First-principles data

| Formula | Symmetry | Functional | Result |
|---|---|---|---|
| Pd₄La₂Ge₃As | P4mm | r2SCAN | PDOS(EF) of lanthanum 5d orbitals per eV per atom of La 0.62; PDOS(EF) of lanthanum 4f orbitals per eV per atom of La 0.086; PDOS(EF) of palladium 4d orbitals per eV per atom of Pd 0.30; PDOS(EF) of germanium 4s orbitals per eV per atom of Ge 0.050; PDOS(EF) of germanium 4p orbitals per eV per atom of Ge 0.37; PDOS(EF) of arsenic 4s orbitals per eV per atom of As 0.036 |
| KLiFe2P2 | P4mm | r2SCAN | PDOS(EF) of iron 3d orbitals per eV per atom of Fe 0.14; PDOS(EF) of phosphorus 3p orbitals per eV per atom of P 0.055 |
| La2Au4Ga3Bi | P-4m2 | r2SCAN | PDOS(EF) of bismuth 6p orbitals per eV per atom of Bi 0.37 |
| PaCoON | P4/mmm | r2SCAN | PDOS(EF) of cobalt 3d orbitals per eV per atom of Co 0.16; PDOS(EF) of protactinium 6d orbitals per eV per atom of Pa 0.25; PDOS(EF) of protactinium 5f orbitals per eV per atom of Pa 1.60; PDOS(EF) of oxygen 2p orbitals per eV per atom of O 0.022; PDOS(EF) of nitrogen 2p orbitals per eV per atom of N 0.013 |